| compound | system | method | remark | change in vacuum level on surface modification, aligned to the potential in the slab interior [eV] |
|---|---|---|---|---|
| HfO₂(1̄11) in the monoclinic phase, hydroxylated, with 2.3 atop and 2.3 bridge-site OH per nm² and 3.1 OH per nm² exchanged for Br | 1.31 nm² surface cell | RPBE//r2SCAN+rVV10 | - | 0.74 |
| Si(111) bearing one H per top Si atom, following adsorption of 3.5 HCl per nm² | 1.15 nm² surface cell | HSE06//r2SCAN+rVV10 | a rebuilt layer, which a real surface needn't reach; r2SCAN+rVV10 missed its lab check on level shifts | 0.49 |